First-principles data

vdW-DF2 gives NbIr2Co (Amm2) (remark: doubtful: it includes the strain energy of another functional's geometry) a formation energy per atom of -0.4 eV/atom.

MACE-MPA-0 (machine-learned potential) predicts that PdAg2Se (Cmcm) has a formation energy per atom of -0.1 eV/atom.